Calculated properties

According to r2SCAN, Mg2RuPt9 [P4/mmm] has a DOS within ~0.4 eV of EF of 0.915 states/eV per atom. According to HSE06, Nb_Zr in YZrN2 [No. 166] (sublattice concentration 1/7) has a DOS within ~0.4 eV of EF of 0.179 states/eV per atom. According to HSE06, As_Ge in V6AlGe [No. 200] (sublattice concentration 1/4) has a DOS within ~0.4 eV of EF of 0.631 states/eV per atom, a DOS spin polarization near EF of -34.19 %, a total spin magnetic moment of the cell of 11.01 μ_B and a largest local spin magnetic moment μ_spin of 0.920 μ_B. According to r2SCAN, SrIrZnO5 [No. 15] has a DOS within ~0.4 eV of EF of 0.216 states/eV per atom, a DOS spin polarization near EF of 30.43 % and a largest local spin magnetic moment μ_spin of 1.272 μ_B. At the r2SCAN+D3(BJ) level, Y4GaAsS2 [No. 10] shows a DOS within ~0.4 eV of EF of 0.284 states/eV per atom. At the r2SCAN level, a neutral Hf vacancy (site 4 of 4) in Hf4NbCN4 [R3m] (30-atom cell) shows a DOS within ~0.4 eV of EF of 0.262 states/eV per atom. According to optB86b-vdW, neutral V_Se (site 5 of 7) in Hf3ZrSe7Te [No. 156] (36-atom supercell) has a DOS within ~0.4 eV of EF of 0.343 states/eV per atom. At the PBEsol level, Pb_Ga in LaGa3 [No. 194] (sublattice concentration 1/18) shows a DOS within ~0.4 eV of EF of 0.313 states/eV per atom.